When the reaction TiI2* + H* → TiI* + HI* on the N/Ti-terminated TiN(100) surface is calculated with optB88-vdW//rev-vdW-DF2 (remark: this method puts whole depositions too far uphill), the surface reaction energy ΔE, each adsorbate in its own cell is 2.49 eV.

When an F atom (bonded to 3 Mo of the surface) of reacted SF6 (split into F3S (on O) and 3 × F (on Mo)) on p(2×1)-O/Mo(110) (0.5 ML, threefold hollow) (at a coverage of 0.89/nm²) is calculated with RPBE ΔSCF on r²SCAN+rVV10 geometries (remark: not checked against measurements; other products may be lower), the ΔE_B(F 1s) relative to S-bonded F in SF6 gas with the surface's pre-adsorption work function added is -5.21 eV.

When interstitial Ni in wurtzite GaN (P63mc) (charge +2, 2 unpaired electrons, no free-carrier scattering, 1e20 defects/cm³, averaged over directions) is calculated with r²SCAN + T-matrix and Boltzmann transport (remark: this method missed its lab check on dopants that give free carriers; the defect's scattering is probably a little low; leaves out scattering by the defect's spin or reorientation), the phonon thermal conductivity at 200 K is 181 W m⁻¹ K⁻¹, the phonon thermal conductivity at 400 K is 91.1 W m⁻¹ K⁻¹ and the phonon thermal conductivity at 600 K is 64.4 W m⁻¹ K⁻¹.

We ran PBEsol ΔSCF on r²SCAN+rVV10 geometries on a surface O atom (bonded to Ru, and to Ti of the adsorbate; 0.8 Å above the adsorbate-free surface's top heavy atom) beside intact adsorbed TiCl4 on Ru(0001), with a quarter layer of O in hcp hollows (2×2) (coverage 0.99 per nm²) (remark: its lab check passed, but had no case like this; partly dissociated, with a bond stretched by over 18%; at best metastable, as a reacted form is lower; a bond of the surface opens) and found that its binding energy of the O 1s photoemission line (zero at the Fermi level, calibrated using one measured line) is 529.91 eV.

We ran r²SCAN-D4/SMD//B3LYP-D4 on Si-O bond breaking by OH⁻(aq) in SiO2 modeled as a SiF3-OSiF3 cluster (3 additional explicit water molecules, 1 M etchant, associative mechanism) (remark: this method missed its lab check; no saddle was found, so a constrained structure stands in for it; in ωB97M-V/SMD it lies below a neighboring minimum, so is no barrier from that side) and found that its free energy of the Si–O bond-forming transition state TS1 relative to the isolated reactants at 25 °C is 28.4 kJ/mol.

We ran optB88-vdW//rev-vdW-DF2 on dissociation of adsorbed SiI2CH3 into SiICH3* and I* on Si-terminated t-MoSi2(112) (tetragonal) (remark: not checked against measurements) and found that its surface reaction energy ΔE, each adsorbate in its own cell is -0.34 eV.

We ran RPBE on a copper atom occupying a silicon lattice site in nickel disilicide (Fm-3m, #225) (remark: not checked against measurements; the real crystal may never be dilute in its defects) and found that its relative formation energy of Cu (most stable site = 0) under extreme Ni-rich conditions, at which a native defect forms at no energy cost is 0.00 eV, its relative formation energy of Cu (most stable site = 0) under extreme Si-rich conditions, at which a native defect forms at no energy cost is 0.54 eV and its formation energy relative to the most stable Cu site, at the midpoint of the chemical potential range is 0.00 eV.

When the etch step CH3F(g) → CH3 (on 1 O) + F (on 2 In) (CH3F breaking its C-F bond) on bixbyite-structured In2O3 (111) surface without adsorbates (A_cell = 1.78 nm²) is calculated with r²SCAN+rVV10, the calculated initial thin-slab band gap including surface states is 1.39 eV, the calculated E_g of the thin slab at the TS, surface states included is 1.40 eV and the calculated HOMO–LUMO gap of the thin slab with the reaction products adsorbed, including surface states is 1.40 eV.

We ran HSE06 + Boltzmann transport with a constant mean free path on CaPdCd (Pnma, #62) (crystal structure from r2SCAN, cell edges b, a, c in order of increasing length) (remark: the same calculation in r2SCAN missed its lab check) and found that its single-band carrier concentration at 295 K from the absolute value of the mean R_H is 3.82 ×10²² cm⁻³ and its ratio of Hall mobility to mean free path (in nm) at 295 K is 1.09 cm²/Vs.

We ran r²SCAN on r²SCAN+rVV10 geometries on reacted PCl3 (split into Cl2P (on Ni and Si) and Cl (on Si)) on bare NiSi(010), in the setting Pnma, whose b is the shortest axis (coverage 0.89 per nm²) (remark: the thin slab distorts; the surface is metastable, as it has a lower form; other products may be lower) and found that its Φ_(surface+adsorbate) is 4.83 eV.

When an unsupported (001) nanosheet comprising 4 cationic layers of t-HfO2 (P42/nmc) (orientation given in the axes of a 3.6 × 3.6 × 5.2 Å cell, both faces clean) is calculated with r²SCAN on r²SCAN+rVV10 geometries (remark: not checked against measurements), the ΔE_bulk of the parent phase relative to the m-phase (P21/c) is 147.5 meV per cation.

We ran r²SCAN-D4//ωB97X-D3(BJ) on the gas-phase dissociative electron attachment e⁻ + ZnH(iPr) → ZnH + iPr⁻ (remark: not checked against measurements) and found that its thermochemical onset at 0 K is 2.81 eV.

When the reaction 2 P (top layer) → P2(g) + a dimer vacancy (desorption of a group V dimer) at the two atoms of one dimer (bare P and bare P) on clean Ge(001)-2×1, with its top layer of P (2.56 nm² cell) is calculated with r²SCAN+rVV10 (remark: not checked against measurements; for the first to leave a perfect terrace; no saddle was found), the ΔE‡ is 4.64 eV.

We ran transition-state theory with Eckart tunneling on ωB97M-V//ωB97X-D3(BJ) on the gas-phase reaction WF6 + Si(OH)(OSiH3)3 → W(OSi(OSiH3)3)F5 + HF (second reactant: a molecular model of a lone silanol; surface modeled: silica) (remark: not checked against measurements) and found that its log10 k at 100 °C (high-pressure limit, k in cm³ molecule⁻¹ s⁻¹) is -23.7, its log10 k at 200 °C (high-pressure limit, k in cm³ molecule⁻¹ s⁻¹) is -22.1, its log10 k at 300 °C (high-pressure limit, k in cm³ molecule⁻¹ s⁻¹) is -21.1 and its log10 k at 400 °C (high-pressure limit, k in cm³ molecule⁻¹ s⁻¹) is -20.4.

We ran r²SCAN on an O atom (bonded to 3 In and 1 Zn; 3.71 Å from the defect) at an O vacancy (charge +2; the missing O was bonded to 3 In and 1 Zn; nearest metals Zn at 1.9 Å, In at 1.9 Å, In at 2.6 Å, In at 2.9 Å and In at 3.0 Å) in a-In–Ga–Zn–O with cation ratio In:Ga:Zn = 3:1:2 (remark: such values missed their lab check; a learned potential made the glass) and found that its ¹⁷O C_Q is -2.26 MHz and its electric-field-gradient (EFG) asymmetry η is 0.39.

When the reaction O-H* + HfCl4 → O-HfCl3* + HCl at a full inhibitor layer of bis(dimethylamino)dimethylsilane (bound by SiMe2(NMe2)2 + H* → SiC4H12N* + C2H7N; 1.8 per nm²) on amorphous Al2O3 with 7.2×10¹⁴ OH/cm² (lateral cell area 1.11 nm², under 10 Pa of gas) is calculated with transition-state theory on optB88-vdW//r²SCAN+rVV10 (remark: not checked against measurements; a lower path may exist; from a constrained structure, not a true saddle; one patch of a glass that a learned potential made; the separated products may be too high; the slab has a lower form; the top may be a constrained point on the way into the layer; with estimated vibrations), the log10 of the site-normalised net rate (s⁻¹) at 150 °C, parallel reactions not considered is 2.4, the log10 of the site-normalised net rate (s⁻¹) at 250 °C, parallel reactions not considered is 2.1 and the log10 of the site-normalised net rate (s⁻¹) at 350 °C, parallel reactions not considered is 1.8.

When a shorted capacitor of polar (Pca21) Hf0.5Zr0.5O2 (001) between Ta-ended TaC(111) electrodes (8 cation planes thick, ordered alloy, rock-salt TaC strained to fit the film, abrupt single-domain model, polarization counted from cubic fluorite) is calculated with LDA on r²SCAN+rVV10 geometries (remark: the same calculation in r2SCAN+rVV10 missed its lab check; includes any change in the interface's bonding), the Φ_n(P away from electrode) − Φ_n(P toward electrode) is -0.53 eV.

When the gas-phase reaction MoCl4(NCMe)2 → MoCl4(NCMe) + MeCN (NCMe: acetonitrile) is calculated with a collision-limit estimate on ωB97M-V//PBE0-D3(BJ) (remark: not checked against measurements), the log10 k_∞ (s⁻¹), upper bound, 200 °C is 12.4.

When a calcium atom occupying an aluminum lattice site in wurtzite aluminum nitride (P6_3mc, #186) (total spin moment of 1 μB in the 0 charge state and 0 μB in the -1 charge state) is calculated with DD-r²SCAN (remark: from an extrapolated curve; such barriers missed their lab check, and real ones can be far lower), the classical barrier to hole trapping by the defect in charge state -1, from configuration-coordinate curves is 0.21 eV.

When gaseous Mo(C5H8N2)2(C5H7N2)2(NtBu)2 (C5H8N2 has SMILES Cc1cc(C)[nH]n1, C5H7N2 has SMILES Cc1cc(C)[n-]n1) (from the crystal with space group Pc, 2 formula units per primitive cell) is calculated with rev-vdW-DF2, the molecular dipole moment is 1.83 D and the average Mo–N bond length is 2.097 Å.

When Sc-substituted AlN in the layered hexagonal phase, kept flat, with Sc at 25% cation-site occupancy (pinned to the wurtzite polymorph's (0001) surface mesh, biaxial in-plane strain of -2%, cation disorder from a single Al36Sc12N48 SQS) is calculated with r²SCAN (remark: not checked against measurements), the a-axis lattice parameter is 3.159 Å and the c is 4.594 Å.

We ran RPBE on the Cu monomer on W(110) with a quarter of the first-layer atoms replaced by Ge (remark: not checked against measurements; the added element's arrangement is assumed) and found that its adatom migration barrier for hopping in the most favorable direction is 0.582 eV and its exchange diffusion barrier with a surface atom is 0.485 eV.

We ran r²SCAN on a Zn atom (bonded to 4 O; 3.86 Å from the defect) at interstitial H (charge +1; as a hydroxyl; nearest metals In at 2.4 Å, In at 2.6 Å, Ga at 2.9 Å, In at 3.0 Å and Ga at 3.1 Å) in InGaZnO4 (amorphous) (remark: such values missed their lab check; a learned potential made the glass) and found that its ⁶⁷Zn quadrupolar coupling constant C_Q is 16.1 MHz and its electric-field-gradient (EFG) asymmetry η is 0.47.

We ran rev-vdW-DF2 on Al(CH3CH(CH2)CH3)2F* → Al(CH3CH(CH2)CH3)2* + F* on the Al-terminated γ-TiAl(110) surface (remark: this method missed its lab check) and found that its activation energy from the adsorbed reactant is 0.58 eV and its TS energy vs. gas-phase reactant is -1.13 eV.

When a nitrogen atom occupying an oxygen lattice site in monoclinic gallium oxide (3-fold Ga-coordinated O site, mean distance 1.87 Å, total magnetic moment 1 μB for q = 0 and 0 μB for q = -1, metastable configuration for q = -1) is calculated with HSE06 + one-dimensional multiphonon theory (remark: the host also self-traps holes; other routes probably dominate; such values missed their lab check badly, and real capture can be far faster), the direct non-radiative multiphonon capture cross-section for holes at 300 K, defect initially in charge state -1 is 1.3e-21 cm², the direct non-radiative multiphonon capture cross-section for holes at 150 K, defect initially in charge state -1 is 2.9e-22 cm², the direct non-radiative multiphonon capture cross-section for holes at 450 K, defect initially in charge state -1 is 1.2e-20 cm², the hole capture coefficient C_p at 300 K by direct multiphonon capture, initial charge state -1 is 8.1e-15 cm³/s and the E_a(σ_p) near 300 K, q = -1 before capture is 0.11 eV.

When a surface O atom (bonded to H, and to O of the adsorbate; accepting an H bond from O, donating an H bond to O; 0.1 Å above the adsorbate-free surface's top heavy atom) beside reacted atomic O (turned into HO2 (with OH from the slab, on Si)) on α-cristobalite SiO2(101) with 4.9 Q³ silanols/nm² (at a coverage of 0.61/nm²) is calculated with r²SCAN+rVV10 (remark: other products may be lower), the O–H bond length is 0.98 Å, the oxygen–oxygen bond length to the adsorbed species is 1.46 Å, the r(H···A) as hydrogen-bond acceptor from O–H is 1.88 Å and the H···acceptor distance of the hydrogen bond donated to O is 1.84 Å.

When the gas-phase reaction Rh(MeCp)(chd) → Rh(MeCp) + chd (chd: 1,3-cyclohexadiene) is calculated with a collision-limit estimate on ωB97M-V//PBE0-D3(BJ) with Lindemann falloff (remark: not checked against measurements; unsure, as CCSD(T) disagrees; the products need a change of spin), the upper-limit log10 k (k in s⁻¹) at 300 °C with 100 Pa of N2 as bath gas is -7.5.

We ran scalar-relativistic LDA on an isolated pair of neutral Li and I atoms (lowest electronic state found, relative to the separate atoms) (remark: not checked against measurements) and found that its pair potential V(r) at r = 1.4 Å is 6.701 eV, its pair potential V(r) at r = 1.5 Å is 3.346 eV, its pair potential V(r) at r = 1.6 Å is 0.897 eV, its pair potential V(r) at r = 1.8 Å is -2.094 eV and its pair potential V(r) at r = 2 Å is -3.502 eV.

When the gas-phase reaction AlH2(OtBu) → AlH2(OH) + Me2C=CH2 is calculated with CCSD(T)//PBE0-D3(BJ) (remark: not checked against measurements), the enthalpy change of the reaction at 298 K is 54.4 kJ/mol.

When a polar o-phase (Pca21) Hf0.5Zr0.5O2 (110) film with 8 layers of metal ions and vacuum on both sides (clean slab, biaxial strain of -3%, polar axis along c, alternating Hf/Zr layers) is calculated with r²SCAN+rVV10 (remark: this method missed its lab check; it may have no barrier to the lower form; only metastable), the expansion (+) or contraction (−) of the 1–2 cation layer spacing relative to bulk (numbering starts at the outermost layer, both faces averaged) is -15.2 %, the expansion (+) or contraction (−) of the 2–3 cation layer spacing relative to bulk (numbering starts at the outermost layer, both faces averaged) is 7.0 %, the expansion (+) or contraction (−) of the 3–4 cation layer spacing relative to bulk (numbering starts at the outermost layer, both faces averaged) is -4.5 % and the expansion (+) or contraction (−) of the 4–5 cation layer spacing relative to bulk (numbering starts at the outermost layer, both faces averaged) is 2.5 %.

We ran r²SCAN + transition-state theory with r²SCAN vibrations on the calcium vacancy defect on the Ca-terminated (100) surface of Al2Ca (Strukturbericht C15) (non-reconstructed surface, lowest-γ termination) (remark: this method missed its lab check on pure metals' adatoms; this ideal face wouldn't be stable in equilibrium) and found that its log10 defect diff. coeff. (cm²/s) at 300 °C (faster of two orthogonal in-plane axes) is -14.3.

We ran scalar-relativistic MP2 on the scandium–tantalum neutral-atom pair in isolation (CM-frame energies, classical scattering off the repulsive wall of the lowest electronic state found) (remark: not checked against measurements; less sure, as one determinant describes the pair poorly; far from CCSD(T), as second order isn't enough) and found that its σ_MT(E = 100 eV) is 4.05 Å², its σ_MT(E = 300 eV) is 2.59 Å², its σ_MT(E = 1000 eV) is 1.45 Å² and its σ_MT(E = 3000 eV) is 0.769 Å².